| Crystal | Space group | System | Method | Remark | Result |
|---|---|---|---|---|---|
| HfZr3N | Pm-3m | - | r2SCAN meta-GGA | - | cell volume per atom 18.8 Å3/atom |
| Cu1 In1 Se4 Si1 | C2, #5 | - | evGW@r2SCAN | - | calculated band gap 2.14 eV |
| Mg3 Ru1 Sc4(1 1 0) surface | P4/mmm, #123 | 4.5 Å thick film | BEEF-vdW | - | electron work function 3.52 eV |
| Au1 Br6 Cs2 Mn1(1 0 0) surface | I4/mmm, #139 | 11.6 Å thick film | r2SCAN meta-GGA | - | highest spin magnetic moment among all atomic sites 3.997 Bohr magnetons |
| Cu1 Sc3 Si2 Zn3 | P31m, #157 | neutral Sc monovacancy (V(Sc)), 27-atom supercell, elemental reference states | BEEF-vdW | doubtful: it includes the strain energy of another functional's geometry | formation energy 3.19 eV |
| Ag1 Au1 Co1 Ni1 Sn4 | Cm, #8 | - | AM05 | - | calculated band gap 0.00 eV |
| Fe1 Ga5 Ru4 | P4/mmm, #123 | - | PBEsol+DMFT | - | largest lasting magnetic moment of any d shell in the paramagnetic regime 1.224 Bohr magnetons; highest instantaneous on-site magnetic moment of the d electrons 2.045 Bohr magnetons; quasiparticle mass renormalisation 1.726 |
| Ag2 Nb3 Se6 Te1 | Amm2, #38 | - | HSE06 hybrid DFT | - | density of electronic states g(E) within roughly 0.4 eV on either side of the Fermi level 0.328 states/eV per atom |
| Fe9 Hf2 Zr1 | R-3m, #166 | Nb substituting for Zr (Nb(Zr)), 1 in every 4 substituted | GGA-PBEsol | - | density of electronic states g(E) within roughly 0.4 eV on either side of the Fermi level 1.103 states/eV per atom; spin polarization near the Fermi level -11.06 %; net spin magnetization integrated over the cell 49.15 Bohr magnetons; highest spin magnetic moment among all atomic sites 1.710 Bohr magnetons |
| O6 Pb2 Sn1 Ti1 | I4mm, #107 | - | TPSS | - | formation energy from the elements -1.95 eV atom⁻¹ |
| Bi1 Sb1 Sc2 Te6 | Pm, #6 | 2D slab, 1L | TM | doubtful | ionization potential 4.68 eV |
| Mo3 S3 Se5 Ta1 | P3m1, #156 | neutral Mo-on-Se antisite defect (Mo(Se)) (site 2 of 5), 36-atom simulation cell | rev-vdW-DF2 | - | density of electronic states g(E) within roughly 0.4 eV on either side of the Fermi level 0.350 states/eV per atom |
| Ag1 Hf1 Zn1 | I4mm, #107 | neutral Zn monovacancy (V(Zn)), 27-atom simulation cell | GGA-PBEsol | - | mean outward relaxation of the nearest neighbours around the defect -0.006 Å; maximum displacement of a host atom from its unrelaxed position 0.219 Å |
| LaCuGa | P31m | Mg substituting for Cu (next to 3 Ga and 6 La), 1 in 18 | HSE06 hybrid DFT | - | density of electronic states g(E) within roughly 0.4 eV on either side of the Fermi level 0.503 states/eV per atom |
| Sc2CuS2Te2O14 | P-1 | - | optPBE-vdW | doubtful: a reported test of magnetic order or of stability may not show what is said of it | calculated band gap 0.85 eV |
| As1 In7 P6 | R3m, #160 | - | GGA-PBEsol | - | elastic stiffness c13 37.10 GPa; elastic stiffness c33 121.2 GPa; elastic stiffness c44 27.45 GPa; Hill-averaged Poisson ratio 0.292; calculated Vickers hardness (empirical relation) 4.741 GPa |